First-principles data

Pb2Fe2OS2F2 in I4/mmm, under an applied pressure of 2 GPa by r²SCAN -> volume 16 Å³/atom
BaPdO3 in P63mc, under uniaxial strain of +1.2% in the [11-20] direction by B3PW91 -> calculated smallest direct gap 3.775 eV
YTi2Rh3 in P4/mmm, using the YHf2Rh3 cell parameters by GGA-PBEsol -> lowest optical phonon at the zone centre (negative if imaginary) 52.20 cm⁻¹
Zr2Ta2AgAu in P4mm by HSE -> calculated band gap 0.0 eV
ScBiO4 in Cmmm by GGA-PBEsol -> formation energy -2.0 eV/atom
Ba2MgCd3Ge4 in C222, -0.5% biaxial strain in the (001) plane by HSE -> calculated band gap 0.0 eV
SrRh3Sn2 in P6mm, using the CaRh3Sn2 cell parameters by r²SCAN -> resistivity times mean free path, ρλ (along c) 7.188 10⁻¹⁶ Ω m²
Ag2Ga2GeO6 in C2/m, at 9 GPa by HSE -> calculated smallest direct gap 2.716 eV
Pt2Au in I4/mmm, using the Pt2Pd cell parameters by HSE -> calculated band gap 0.0 eV
TiAuZnGa in Pmmm by PET-OMat-S (machine-learned potential) -> volume 16 Å³/atom
WCrSi2C4 in P3m1, using the WMoSi2C4 cell parameters by SevenNet-0 (machine-learned potential) -> lowest optical phonon at the zone centre (negative if imaginary) 67.73 cm⁻¹
Mn2P in P4/nmm by GGA-PBEsol (remark: not the ground state; without LO-TO splitting) -> highest zone-center phonon 462 cm-1
TaRh in Pmma by GGA-PBEsol -> lowest optical phonon at the zone centre (negative if imaginary) 25.94 cm⁻¹
YZrCu2In2 in P-6m2 by GGA-PBEsol -> volume 20 Å³/atom
B1 PbSe, biaxial ε∥ = -1.2%, (110) plane by HSE12 -> calculated smallest direct gap 0.856 eV, energy relative to the unstrained cell 2.674 meV/atom, mean in-plane stress, positive in tension -1.242 GPa [measured: unstrained PbSe (rocksalt, Fm-3m): smallest direct gap 0.29 eV (300 K, direct)]
Pt3Ni2Au in P4/mmm, under an applied pressure of 5 GPa by HSE (remark: doubtful) -> lowest optical phonon at the zone centre (negative if imaginary) -302.0 cm⁻¹